First-principles data

spinel ZnIn2O4 (Fd-3m) by PBEsol -> highest Γ-point phonon frequency of the simulation cell 576.0 cm⁻¹
SrPdAuSi2 (#119), +1.2% [110] uniaxial strain by rev-vdW-DF2 -> mean atomic volume 19.2 Å3/atom
In2SeBr6 (I4/m) by PET-OMat-S (machine-learned potential) -> highest Γ-point phonon frequency of the simulation cell 200.9 cm⁻¹
MoGeP (P4/nmm) by HSE06 -> stiffness matrix element C33 323.7 GPa, stiffness matrix element C44 53.26 GPa, isotropic Poisson ratio (VRH) 0.366